Computed values

We ran r2SCAN on r2SCAN+rVV10 geometries on a C atom (in a molecule with no bond to the surface; bonded to 3 H and C; one of 3 alike) of intact adsorbed tBuNH2 on amorphous SiO2 with 4.1 OH groups/nm² (coverage 0.69 per nm²) (remark: one small patch, and a learned potential made the glass; the surface is metastable, as it has a lower form; at best metastable, as a reacted form is lower) and found that its ground-state q_Bader(C) is -0.05 e, its QTAIM charge of C in the presence of the core hole, including the hole's charge is -1.12 e, its adsorbate's uptake of Bader electrons in response to core ionisation (overstates the charge transfer) is 0.06 and its highest minus lowest initial-state C 1s core-level shift (CLS) among like atoms is 0.10 eV.